Computed values

CsRbLuGaO4 (I-4); r2SCANh; magnetization M: 0.00 μB/atom